Computed values

With r2SCAN+rVV10//rev-vdW-DF2, we obtain for the reaction cyclo[C(CH)CHCHCHCH]* + O* → cyclo[C(C)CHCHCHCH]* + OH* on Rh(111) (remark: the same calculation in rev-vdW-DF2 missed its lab check; the slab's lower magnetic state isn't used) an activation barrier from the separately adsorbed reactants of 1.40 eV.

Calculations on the reaction Ta(N(CH3)2)4(NH2)* + H* → Ta(N(CH3)2)3(NH2)* + HN(CH3)2* on N-terminated ε-TaN(10-11) with rev-vdW-DF2 (remark: this method missed its lab check; a much lower path may exist) yield an activation barrier from the separately adsorbed reactants of 2.84 eV.

With RPBE//rev-vdW-DF2, we obtain for the reaction Ru(EtCp)2* + H* → Ru(EtCp)* + EtCpH* on Ru(0001) precovered with 5.0 H per nm² (1.59 nm² cell, EtCpH: 1-ethylcyclopentadiene) (remark: the search may have missed a lower arrangement of the layer; only an estimate, as no saddle converged) an activation barrier from the separately adsorbed reactants of 2.19 eV.

With optB88-vdW//rev-vdW-DF2, we obtain for CH3C(CH)N* + O* → CH2C(CH)N* + OH* on Mo(111) (remark: the same calculation in rev-vdW-DF2 missed its lab check) an activation barrier from the separately adsorbed reactants of 1.16 eV.